Simulation summary

cubic ordered Mg₀.₇₅Cd₀.₂₅Te (P4̄3m), copper atom occupying a cadmium lattice site (CuCd), atomically ordered alloy by r2SCAN+rVV10 => Bader charge of the Cu atom in charge state +1 0.36 e, Bader charge of the Cu atom in charge state 0 0.36 e, Bader charge of the Cu atom in charge state -1 0.25 e
(001) CuCl₂, top Cu atom (originally bonded to 4 Cl) carrying 2 CF3COO (the surface has 2 Cl fewer), cell area 1.67 nm² by r2SCAN+rVV10 (remark: a lower magnetic state may exist) => Bader partial charge on the copper atom 1.09 e, total Bader charge of the ligands -1.33 e, outward displacement of the Cu atom 0.29 Å, minimum bond length of the Cu atom to the surface 2.25 Å, CN of Cu to the surface (remaining bonds, excluding ligands) 3
(110) CuCl, top Cu atom (originally bonded to 3 Cl) carrying 1 CO, cell area 1.60 nm² by r2SCAN+rVV10 (remark: the whole slab distorted, so it may not be the real surface) => Bader partial charge on the copper atom 0.73 e, total Bader charge of the ligands -0.09 e, outward displacement of the Cu atom 0.72 Å, minimum bond length of the Cu atom to the surface 2.35 Å, CN of Cu to the surface (remaining bonds, excluding ligands) 3